First-principles data

r2SCAN+U gives TlFeO2 (space group Ima2) a computed electronic band gap of 2.73 eV. an optimally tuned hybrid with spin-orbit coupling predicts that chalcopyrite CuGaS2 (space group I-42d) has a computed electronic band gap of 2.34 eV. As measured, CuGaS2 (I-42d) has a band gap of 2.5 eV (chalcopyrite, 298 K). HSE06 gives monoclinic AgSbS$_2$ (space group C2/c, No. 15) a computed electronic band gap of 1.06 eV. Experiment gives AgSbS2 (phase not stated) a band gap of 1.72 eV. HSE06 predicts that YMn2ScO6 (space group #157) has a computed electronic band gap of 2.63 eV.